Formula; Space group; System; Theory; Result
rhombohedral KHgN3O6; R3; -; DFT-PBEsol; "elastic tensor component C13 19.24 GPa; elastic tensor component C33 20.87 GPa; elastic tensor component C44 10.95 GPa; Poisson's ratio from the Hill-averaged bulk and shear moduli 0.373; aggregate compressional wave velocity V_P 2.806 km/s; transverse sound velocity v_t of the polycrystalline aggregate 1.264 km/s"
V2CrIr9; P4/mmm; -; DFT (r2SCAN); "elastic tensor component C13 221.0 GPa; elastic tensor component C33 559.3 GPa; elastic tensor component C44 273.6 GPa; highest spin magnetic moment among all atomic sites 2.492 μB; Poisson's ratio from the Hill-averaged bulk and shear moduli 0.223; aggregate compressional wave velocity V_P 5.799 km/s"
tetragonal K2PbTa2O7; I4/mmm; -; DFT-PBEsol; "elastic tensor component C13 49.06 GPa; elastic tensor component C33 135.9 GPa; elastic tensor component C44 33.05 GPa; Poisson's ratio from the Hill-averaged bulk and shear moduli 0.272; aggregate compressional wave velocity V_P 5.035 km/s; transverse sound velocity v_t of the polycrystalline aggregate 2.817 km/s"
CoPdS2; P-6m2; -; DFT-PBEsol; "elastic tensor component C13 87.10 GPa; elastic tensor component C33 457.8 GPa; elastic tensor component C44 28.85 GPa; Poisson's ratio from the Hill-averaged bulk and shear moduli 0.346; aggregate compressional wave velocity V_P 5.427 km/s; transverse sound velocity v_t of the polycrystalline aggregate 2.633 km/s"
rhombohedral CClN; R3m; -; DFT (LDA); "elastic tensor component C13 1.93 GPa; elastic tensor component C33 107.1 GPa; elastic tensor component C44 3.10 GPa; Poisson's ratio from the Hill-averaged bulk and shear moduli 0.297"
tetragonal CsMg4SbAs2; P4/mmm; -; DFT (r2SCAN); "elastic tensor component C13 10.62 GPa; elastic tensor component C33 39.70 GPa; elastic tensor component C44 9.11 GPa; Poisson's ratio from the Hill-averaged bulk and shear moduli 0.242; aggregate compressional wave velocity V_P 3.721 km/s; transverse sound velocity v_t of the polycrystalline aggregate 2.171 km/s"
tetragonal Al3PAs2; I-4m2; -; DFT (r2SCAN); "elastic tensor component C13 59.65 GPa; elastic tensor component C33 123.7 GPa; elastic tensor component C44 61.13 GPa; Poisson's ratio from the Hill-averaged bulk and shear moduli 0.256; H_V (empirical estimate) 7.162 GPa; aggregate compressional wave velocity V_P 6.630 km/s"
tetragonal Np2Rh2Zn; P4/mbm; -; DFT-PBEsol; "elastic tensor component C13 120.5 GPa; elastic tensor component C33 192.1 GPa; elastic tensor component C44 35.44 GPa; highest spin magnetic moment among all atomic sites 3.078 μB; Poisson's ratio from the Hill-averaged bulk and shear moduli 0.390; aggregate compressional wave velocity V_P 3.592 km/s"
tetragonal Ta2In; I4/mmm; -; DFT (r2SCAN); "elastic tensor component C13 103.2 GPa; elastic tensor component C33 215.8 GPa; elastic tensor component C44 113.9 GPa; Poisson's ratio from the Hill-averaged bulk and shear moduli 0.290"
trigonal Ba2CN2H2; P-3m1; -; AM05; "elastic tensor component C13 28.64 GPa; elastic tensor component C33 67.83 GPa; elastic tensor component C44 2.35 GPa; Poisson's ratio from the Hill-averaged bulk and shear moduli 0.402; aggregate compressional wave velocity V_P 3.757 km/s; transverse sound velocity v_t of the polycrystalline aggregate 1.522 km/s"
tetragonal RbMgAs; P4/nmm; -; DFT-PBEsol; "elastic tensor component C13 14.48 GPa; elastic tensor component C33 33.77 GPa; elastic tensor component C44 12.29 GPa; Poisson's ratio from the Hill-averaged bulk and shear moduli 0.222; aggregate compressional wave velocity V_P 3.673 km/s; transverse sound velocity v_t of the polycrystalline aggregate 2.195 km/s"
trigonal Ga6Te2Se3S; P3m1; -; rev-vdW-DF2; "elastic tensor component C13 11.52 GPa; elastic tensor component C33 32.40 GPa; elastic tensor component C44 10.55 GPa; Poisson's ratio from the Hill-averaged bulk and shear moduli 0.239"
tetragonal Fe4Ir2GaSn; P-4m2; lattice parameters set to Fe4Ir2GaGe values; DFT (r2SCAN); "elastic tensor component C13 245.1 GPa; elastic tensor component C33 276.0 GPa; elastic tensor component C44 146.2 GPa; highest spin magnetic moment among all atomic sites 3.035 μB; Poisson's ratio from the Hill-averaged bulk and shear moduli 0.390; aggregate compressional wave velocity V_P 5.078 km/s"
hexagonal La3CuZrS7; P6_3; -; DFT (r2SCAN); "elastic tensor component C13 49.28 GPa; elastic tensor component C33 67.43 GPa; elastic tensor component C44 15.89 GPa; Poisson's ratio from the Hill-averaged bulk and shear moduli 0.366; aggregate compressional wave velocity V_P 4.150 km/s; transverse sound velocity v_t of the polycrystalline aggregate 1.908 km/s"
FePdSb; P4/nmm; -; rVV10; "elastic tensor component C13 70.90 GPa; elastic tensor component C33 159.4 GPa; elastic tensor component C44 15.57 GPa; highest spin magnetic moment among all atomic sites 2.563 μB; Poisson's ratio from the Hill-averaged bulk and shear moduli 0.388; aggregate compressional wave velocity V_P 3.893 km/s"
tetragonal Rb2SiH5F; I4mm; -; DFT (r2SCAN); "elastic tensor component C13 12.41 GPa; elastic tensor component C33 28.57 GPa; elastic tensor component C44 10.08 GPa; Poisson's ratio from the Hill-averaged bulk and shear moduli 0.280; aggregate compressional wave velocity V_P 3.498 km/s; transverse sound velocity v_t of the polycrystalline aggregate 1.935 km/s"
hexagonal Rb2NaBi; P6_3/mmc; -; DFT (r2SCAN); "elastic tensor component C13 6.03 GPa; elastic tensor component C33 20.49 GPa; elastic tensor component C44 6.74 GPa; Poisson's ratio from the Hill-averaged bulk and shear moduli 0.237; aggregate compressional wave velocity V_P 2.436 km/s; transverse sound velocity v_t of the polycrystalline aggregate 1.429 km/s"
rhombohedral Cu3AuS2; R32; -; DFT-PBEsol; "elastic tensor component C13 37.54 GPa; elastic tensor component C33 90.51 GPa; elastic tensor component C44 1.05 GPa; Poisson's ratio from the Hill-averaged bulk and shear moduli 0.443"
tetragonal Mn2Ir4InAl; P4/mmm; -; rVV10; "elastic tensor component C13 186.7 GPa; elastic tensor component C33 234.5 GPa; elastic tensor component C44 124.6 GPa; highest spin magnetic moment among all atomic sites 3.757 μB; M_orb for the most magnetic atomic species 0.119 μB; Poisson's ratio from the Hill-averaged bulk and shear moduli 0.339"
trigonal Al4P2AsSb; P3m1; -; DFT (r2SCAN); "elastic tensor component C13 35.71 GPa; elastic tensor component C33 162.2 GPa; elastic tensor component C44 34.17 GPa; Poisson's ratio from the Hill-averaged bulk and shear moduli 0.262; H_V (empirical estimate) 6.444 GPa; aggregate compressional wave velocity V_P 6.344 km/s"
rhombohedral PNi2GaO6; R3; -; DFT-PBEsol; "elastic tensor component C13 125.1 GPa; elastic tensor component C33 311.4 GPa; elastic tensor component C44 64.76 GPa; highest spin magnetic moment among all atomic sites 1.462 μB; Poisson's ratio from the Hill-averaged bulk and shear moduli 0.329; aggregate compressional wave velocity V_P 7.338 km/s"
ZrMn6GaSn5; P-6m2; on the lattice of ZrMn6GaPb5; DFT-PBEsol; "elastic tensor component C13 26.91 GPa; elastic tensor component C33 187.4 GPa; elastic tensor component C44 49.16 GPa; highest spin magnetic moment among all atomic sites 2.433 μB; Poisson's ratio from the Hill-averaged bulk and shear moduli 0.203; aggregate compressional wave velocity V_P 4.676 km/s"
tetragonal SrIn2O4 (strontium indate); I4/mmm; -; PBEsol+D3(BJ); "elastic tensor component C13 84.91 GPa; elastic tensor component C33 305.9 GPa; elastic tensor component C44 32.50 GPa; Poisson's ratio from the Hill-averaged bulk and shear moduli 0.318; aggregate compressional wave velocity V_P 5.549 km/s; transverse sound velocity v_t of the polycrystalline aggregate 2.864 km/s"
trigonal SrPb2Te3; P-3m1; lattice parameters set to SrSn2Te3 values; DFT-PBEsol; "elastic tensor component C13 41.65 GPa; elastic tensor component C33 69.92 GPa; elastic tensor component C44 45.53 GPa; Poisson's ratio from the Hill-averaged bulk and shear moduli 0.281; aggregate compressional wave velocity V_P 3.364 km/s; transverse sound velocity v_t of the polycrystalline aggregate 1.856 km/s"